PBEsol predicts that Si at the Σ3(112)[11̄0] symmetric tilt GB in fcc Cu (solute coverage of 1.6 nm⁻²) (remark: the same calculation in r2SCAN missed its lab check) has a minimum segregation energy over all sites, relative to the most stable bulk Cu site (negative if bound) of -0.15 eV.